DFT results

- gas-phase reaction SnCl2(AsH3) → SnCl2 + AsH3: PBE0-D3(BJ) (remark: not checked against measurements) bond dissociation enthalpy at 298 K 39.8 kJ/mol, reaction entropy at 298 K and 1 bar 128 J/(mol K)
- the gas-phase reaction Sn(NMe2)3(OH) → Sn(NMe2)2(OH) + NMe2: PBE0-D3(BJ) (remark: not checked against measurements) bond dissociation enthalpy at 298 K 210.3 kJ/mol, reaction entropy at 298 K and 1 bar 192 J/(mol K)
- gas-phase reaction WOF4(OMe2) → WOF4 + Me2O: PBE0-D3(BJ) (remark: this method missed its lab check) bond dissociation enthalpy at 298 K 77.2 kJ/mol, reaction entropy at 298 K and 1 bar 152 J/(mol K)
- gas-phase reaction YCl2I → YCl2 + I: CCSD(T)//PBE0-D3(BJ) (remark: not checked against measurements) bond dissociation enthalpy at 298 K 373.1 kJ/mol
- gas-phase reaction Sb(NMe2) → Sb + NMe2: ωB97M(2)//PBE0-D3(BJ) (remark: not checked against measurements; a ground state's spin is unsure) bond dissociation enthalpy at 298 K 189.8 kJ/mol
- gas-phase reaction Fe(iPr-fmd)2 → Fe(iPr-fmd) + iPr-fmd, iPr-fmd: N,N'-diisopropylformamidinato: PBE0-D3(BJ) (remark: not checked against measurements; a ground state's spin is unsure) bond dissociation enthalpy at 298 K 429.0 kJ/mol, reaction entropy at 298 K and 1 bar 202 J/(mol K)
- gas-phase reaction BH2(nPr) → BH2 + nPr: CCSD(T)//PBE0-D3(BJ) (remark: not checked against measurements) bond dissociation enthalpy at 298 K 424.5 kJ/mol
- gas-phase reaction CoCl2(SMe2) → CoCl2 + Me2S: ωB97M(2)//PBE0-D3(BJ) (remark: this method missed its lab check) bond dissociation enthalpy at 298 K 92.1 kJ/mol
- gas-phase reaction SiI3 → SiI2 + I: PBE0-D3(BJ) bond dissociation enthalpy at 298 K 168.2 kJ/mol, reaction entropy at 298 K and 1 bar 126 J/(mol K)
- gas-phase reaction Mo(OH)5 → Mo(OH)4 + OH: PBE0-D3(BJ) (remark: not checked against measurements) bond dissociation enthalpy at 298 K 346.2 kJ/mol, reaction entropy at 298 K and 1 bar 174 J/(mol K)
- the gas-phase reaction Co(dmae)2 → Co(dmae) + dmae, dmae: 2-dimethylaminoethoxo: PBE0-D3(BJ) (remark: not checked against measurements) bond dissociation enthalpy at 298 K 442.5 kJ/mol, reaction entropy at 298 K and 1 bar 245 J/(mol K)
- the gas-phase reaction SnH3(SiH3) → SnH3 + SiH3: PBE0-D3(BJ) bond dissociation enthalpy at 298 K 272.7 kJ/mol, reaction entropy at 298 K and 1 bar 152 J/(mol K)
- gas-phase reaction SiF3Cl → SiF2Cl + F: ωB97M-V//PBE0-D3(BJ) bond dissociation enthalpy at 298 K 670.4 kJ/mol, Gibbs energy of reaction at 298 K and 1 bar 624 kJ/mol, Gibbs energy of reaction at 500 K and 1 bar 592 kJ/mol, Gibbs energy of reaction at 700 K and 1 bar 560 kJ/mol
- the gas-phase reaction ZrF2Cl2 → ZrF2Cl + Cl: PBE0-D3(BJ) (remark: not checked against measurements) bond dissociation enthalpy at 298 K 483.7 kJ/mol, reaction entropy at 298 K and 1 bar 138 J/(mol K)
- gas-phase reaction SiH2(SMe2) → SiH2 + Me2S: ωB97M(2)//PBE0-D3(BJ) (remark: not checked against measurements) bond dissociation enthalpy at 298 K 111.2 kJ/mol
- gas-phase reaction Cu(acac)(C2H4) → Cu(acac) + C2H4, acac: acetylacetonato: CCSD(T)//PBE0-D3(BJ) bond dissociation enthalpy at 298 K 162.6 kJ/mol
- gas-phase reaction SiCl4(SMe2) → SiCl4 + Me2S: PBE0-D3(BJ) (remark: not checked against measurements; a ligand is only loosely held) bond dissociation enthalpy at 298 K 11.9 kJ/mol, reaction entropy at 298 K and 1 bar 124 J/(mol K)
- the gas-phase reaction GeMe3(OH) → GeMe2(OH) + Me: ωB97M(2)//PBE0-D3(BJ) bond dissociation enthalpy at 298 K 341.0 kJ/mol
- gas-phase reaction Si(OMe)3(OSiH3) → Si(OMe)2(OSiH3) + OMe: CCSD(T)//PBE0-D3(BJ) (remark: not checked against measurements) bond dissociation enthalpy at 298 K 525.7 kJ/mol
- gas-phase reaction AlMe → Al + Me: ωB97M-V//PBE0-D3(BJ) (remark: not checked against measurements) bond dissociation enthalpy at 298 K 308.2 kJ/mol, Gibbs energy of reaction at 298 K and 1 bar 273 kJ/mol, Gibbs energy of reaction at 500 K and 1 bar 248 kJ/mol, Gibbs energy of reaction at 700 K and 1 bar 224 kJ/mol
- the gas-phase reaction Cu(EtCp)2 → Cu(EtCp) + EtCp: ωB97M(2)//PBE0-D3(BJ) (remark: not checked against measurements; the functionals disagree widely) bond dissociation enthalpy at 298 K 221.8 kJ/mol
- gas-phase reaction GePhCl3 → GeCl3 + Ph: PBE0-D3(BJ) (remark: not checked against measurements) bond dissociation enthalpy at 298 K 351.3 kJ/mol, reaction entropy at 298 K and 1 bar 182 J/(mol K)
- gas-phase reaction HfCl(NH2)3 → HfCl(NH2)2 + NH2: CCSD(T)//PBE0-D3(BJ) (remark: not checked against measurements) bond dissociation enthalpy at 298 K 444.4 kJ/mol
- the gas-phase reaction SeCl(hmds) → SeCl + hmds, hmds: bis(trimethylsilyl)amido: CCSD(T)//PBE0-D3(BJ) (remark: not checked against measurements) bond dissociation enthalpy at 298 K 284.2 kJ/mol